- Ru(C2H5)Cp(CO)2 adsorbed on Ru(0001) precovered with 10.1 H per nm², 1.59 nm² cell: rev-vdW-DF2 (remark: the search may have missed a lower arrangement of the layer) q_Bader(ads) -0.65 e, work function shift upon adsorption -0.81 eV, maximum harmonic vibrational wavenumber of the adsorbate 3167 cm-1
- CoCp2 adsorbed on Si(100)-(2×1), with one H on each dimer atom, coverage 0.85 per nm², intact: r2SCAN+rVV10 (remark: the gap nearly closes, so it's sensitive to the cell and method) total Bader charge summed over the adsorbate atoms, net of nuclear charge 0.12 e, adsorption-induced vacuum level shift -0.62 eV, adsorbate spin magnetic moment from Hirshfeld partitioning (absolute value) 0.84 μ_B
- RhF2 on Rh(111): rev-vdW-DF2 q_Bader(ads) -0.63 e, work function change upon adsorption at one adsorbate per 1.01 nm² 0.03 eV, maximum harmonic vibrational wavenumber of the adsorbate 455 cm-1
- COH adsorbed on the Al/Ni termination of NiAl(110): rev-vdW-DF2 q_Bader(ads) -1.09 e, work function change upon adsorption at one adsorbate per 0.94 nm² -0.17 eV, maximum harmonic vibrational wavenumber of the adsorbate 3544 cm-1
- SiH(NMe2)3 adsorbed on Ge(100)-(2×1), with one Cl on each dimer atom, coverage 0.78 per nm², intact: r2SCAN+rVV10 (remark: the gap nearly closes, so it's sensitive to the cell and method) total Bader charge summed over the adsorbate atoms, net of nuclear charge 0.07 e, adsorption-induced vacuum level shift -0.13 eV
- Ti(CH3)(NH2)Cl3 adsorbed on the N/Ti termination of TiN(100): rev-vdW-DF2 q_Bader(ads) -1.05 e, work function change upon adsorption at one adsorbate per 1.07 nm² 1.41 eV, maximum harmonic vibrational wavenumber of the adsorbate 3448 cm-1
- 1,3-cyclohexadiene adsorbed on α-cristobalite SiO2(101) with 4.9 single silanols per nm², coverage 0.61 per nm², intact: r2SCAN+rVV10 total Bader charge summed over the adsorbate atoms, net of nuclear charge 0.05 e, adsorption-induced vacuum level shift -0.16 eV
- CH3N(C)CH3 on Cu(111): rev-vdW-DF2 q_Bader(ads) -0.21 e, work function change upon adsorption at one adsorbate per 0.9 nm² -1.28 eV, maximum harmonic vibrational wavenumber of the adsorbate 3044 cm-1
- PtO(acac)(ads) on Pt(111), acac: acetylacetonate: rev-vdW-DF2 q_Bader(ads) -0.14 e, work function change upon adsorption at one adsorbate per 1.29 nm² -1.02 eV, maximum harmonic vibrational wavenumber of the adsorbate 3048 cm-1
- Hf(MeCp)2Me(OMe) adsorbed on amorphous HfO2 with 6.7 OH per nm², coverage 0.42 per nm², intact: r2SCAN+rVV10 (remark: one small patch, and a learned potential made the glass) total Bader charge summed over the adsorbate atoms, net of nuclear charge 0.02 e, adsorption-induced vacuum level shift -0.07 eV
- AlMe3 adsorbed on bare Ni(100), coverage 1.04 per nm², intact: r2SCAN+rVV10 (remark: at best metastable, as a reacted form is lower in r2SCAN+rVV10) total Bader charge summed over the adsorbate atoms, net of nuclear charge 0.34 e, Δφ upon adsorption -0.93 eV, adsorbate spin magnetic moment from Hirshfeld partitioning (absolute value) 0.08 μ_B
- Hf(MeCp)2Me(OMe) adsorbed on 4H-SiC(0001), with one OH on each top Si atom, coverage 0.56 per nm², intact: r2SCAN+rVV10 (remark: an idealized termination) total Bader charge summed over the adsorbate atoms, net of nuclear charge 0.02 e, adsorption-induced vacuum level shift 0.29 eV
- nitrogen adatom on fluorine-precovered iridium (111) (13.6 × 10¹⁴ F atoms/cm²), 1.03 nm² cell: rev-vdW-DF2 q_Bader(ads) -0.62 e, work function shift upon adsorption 0.03 eV, maximum harmonic vibrational wavenumber of the adsorbate 611 cm-1
- CH3N(C)CH2 adsorbed on the Al/Co termination of CoAl(110): rev-vdW-DF2 q_Bader(ads) -0.74 e, work function change upon adsorption at one adsorbate per 0.91 nm² -1.00 eV, maximum harmonic vibrational wavenumber of the adsorbate 3036 cm-1
- SiF2N(CH3)2 surface species on an MoSi2(112) slab (tetragonal, Si-terminated): rev-vdW-DF2 q_Bader(ads) -0.46 e, work function change upon adsorption at one adsorbate per 1.24 nm² -0.46 eV, maximum harmonic vibrational wavenumber of the adsorbate 3042 cm-1
- atomic B adsorbed on Ru/Si-terminated CsCl-type RuSi(110): rev-vdW-DF2 q_Bader(ads) -1.16 e, work function change upon adsorption at one adsorbate per 0.97 nm² -0.03 eV, maximum harmonic vibrational wavenumber of the adsorbate 808 cm-1
- TiBr2 adsorbate on a Si/Ti-terminated (131) slab of C54-type TiSi2 (bulk axes a < b < c): rev-vdW-DF2 q_Bader(ads) 0.05 e, work function change upon adsorption at one adsorbate per 1.11 nm² 0.11 eV, maximum harmonic vibrational wavenumber of the adsorbate 286 cm-1
- MoCl5 on H-precovered Mo(110) (10.7 H/nm²), 1.12 nm² cell: rev-vdW-DF2 (remark: the layer rearranges into a higher form than its reference, and a lower one may exist; an adsorbed state may be short-lived; it may split as it lands; a ligand has nearly left the adsorbed molecule) q_Bader(ads) -1.63 e, work function shift upon adsorption 0.61 eV, maximum harmonic vibrational wavenumber of the adsorbate 353 cm-1
- benzene adsorbed on hydroxylated monoclinic ZrO2(-111), with 4.5 bridging OH per nm², coverage 0.75 per nm², intact: r2SCAN+rVV10 total Bader charge summed over the adsorbate atoms, net of nuclear charge 0.02 e, adsorption-induced vacuum level shift -0.14 eV
- H2S adsorbed on a bare CoSi2(111) slab with a Si-Co-Si surface trilayer, coverage 0.91 per nm², intact: r2SCAN+rVV10 (remark: at best metastable, as a reacted form is lower in r2SCAN+rVV10) total Bader charge summed over the adsorbate atoms, net of nuclear charge 0.07 e, Δφ upon adsorption -0.60 eV
- BF3 on W(110) precovered with 0.5 ML O in threefold hollow sites, (2×1) cell, coverage 0.88 per nm², intact: r2SCAN+rVV10 total Bader charge summed over the adsorbate atoms, net of nuclear charge -0.01 e, Δφ upon adsorption 0.57 eV
- adsorbed AlHF on Al-terminated Al3Ta(110): rev-vdW-DF2 q_Bader(ads) -0.35 e, work function change upon adsorption at one adsorbate per 1.4 nm² 0.19 eV, maximum harmonic vibrational wavenumber of the adsorbate 1852 cm-1
- CH3CH(CH3)N adsorbed on the Ni/Si termination of NiSi(111): rev-vdW-DF2 q_Bader(ads) -1.45 e, work function change upon adsorption at one adsorbate per 1.16 nm² -0.38 eV, maximum harmonic vibrational wavenumber of the adsorbate 3017 cm-1
- HfF4 adsorbed on bare β-Mo2N(001), coverage 0.69 per nm², intact: r2SCAN+rVV10 (remark: the surface is metastable, as it has a lower form) total Bader charge summed over the adsorbate atoms, net of nuclear charge -0.85 e, Δφ upon adsorption 0.05 eV
- Al(hfac)I adsorbed on Al-terminated θ-CuAl2(001), hfac: hexafluoroacetylacetonate: rev-vdW-DF2 q_Bader(ads) -2.50 e, work function change upon adsorption at one adsorbate per 1.83 nm² 0.52 eV, maximum harmonic vibrational wavenumber of the adsorbate 3066 cm-1
- trisilylamine adsorbed on a free monolayer of h-BN, coverage 0.74 per nm², intact: r2SCAN+rVV10 total Bader charge summed over the adsorbate atoms, net of nuclear charge 0.00 e, adsorption-induced vacuum level shift 0.08 eV
- adsorbed CHCHCH on Si-terminated TaSi2(10-12): rev-vdW-DF2 q_Bader(ads) -1.81 e, work function change upon adsorption at one adsorbate per 1.53 nm² -0.27 eV, maximum harmonic vibrational wavenumber of the adsorbate 3022 cm-1
- Ta(HCl)(NH2) adsorbed on N-terminated ε-TaN(10-11): rev-vdW-DF2 (remark: some starts fell apart, so it may be short-lived) q_Bader(ads) 0.71 e, work function change upon adsorption at one adsorbate per 1.12 nm² -1.07 eV, maximum harmonic vibrational wavenumber of the adsorbate 3430 cm-1
- SiMe2(NMe2)2 adsorbed on a free sheet of graphene, coverage 0.77 per nm², intact: r2SCAN+rVV10 total Bader charge summed over the adsorbate atoms, net of nuclear charge 0.00 e, Δφ upon adsorption -0.09 eV
- adsorbed Ti(C2H5)F3 on Al-terminated Al3Ti(110): rev-vdW-DF2 q_Bader(ads) -1.95 e, work function change upon adsorption at one adsorbate per 1.4 nm² -0.09 eV, maximum harmonic vibrational wavenumber of the adsorbate 3002 cm-1
- CHNH2 adsorbed on the Co/Si termination of CoSi(100): rev-vdW-DF2 q_Bader(ads) -0.62 e, work function change upon adsorption at one adsorbate per 1.17 nm² -0.70 eV, maximum harmonic vibrational wavenumber of the adsorbate 3454 cm-1
- Ru(C5H5)2 adsorbed on the clean Co(0001) surface, coverage 1.19 per nm², intact: r2SCAN+rVV10 (remark: at best metastable, as a reacted form is lower in r2SCAN+rVV10) total Bader charge summed over the adsorbate atoms, net of nuclear charge 0.01 e, Δφ upon adsorption -1.35 eV, adsorbate spin magnetic moment from Hirshfeld partitioning (absolute value) 0.05 μ_B